First-principles data

r2SCAN+U predicts that rhombohedral BaSr7CoFe7O24 (R3m) has an average Bader charge of Ba of 1.57 e, an average Bader charge of Sr of 1.64 e, an average Bader charge of Co of 1.76 e, an average Bader charge of Fe of 1.96 e and an average Bader charge of O of -1.19 e. DFT (r2SCAN) gives NbCoSn half-Heusler an average Bader charge of Nb of 1.13 e, an average Bader charge of Co of -1.02 e and an average Bader charge of Sn of -0.12 e. DFT (r2SCAN) gives monoclinic MgPd6Sb2 (C2/m) an average Bader charge of Mg of 1.61 e, an average Bader charge of Pd of -0.40 e and an average Bader charge of Sb of 0.40 e. r2SCAN+U gives monoclinic KMnP4O12 (C2/m) an average Bader charge of K of 0.91 e, an average Bader charge of Mn of 1.99 e, an average Bader charge of P of 3.88 e and an average Bader charge of O of -1.53 e. DFT (r2SCAN) predicts that cubic ordered In0.75Ga1.25O3 (Ia-3d) has an average Bader charge of In of 2.00 e, an average Bader charge of Ga of 1.95 e and an average Bader charge of O of -1.31 e. r2SCAN+rVV10 predicts that orthorhombic strontium bismuth tantalate (SrBi2Ta2O9) (Cmc21) has an average Bader charge of Sr of 1.62 e, an average Bader charge of Bi of 1.86 e, an average Bader charge of Ta of 3.06 e and an average Bader charge of O of -1.27 e. r2SCAN+rVV10 gives triclinic KAg2HfCl8 (P-1) an average Bader charge of K of 0.88 e, an average Bader charge of Ag of 0.71 e, an average Bader charge of Hf of 2.49 e and an average Bader charge of Cl of -0.60 e. DFT (r2SCAN) predicts that triclinic Mg4In3Sn2 (P-1) has an average Bader charge of Mg of 1.43 e, an average Bader charge of In of -0.89 e and an average Bader charge of Sn of -1.52 e.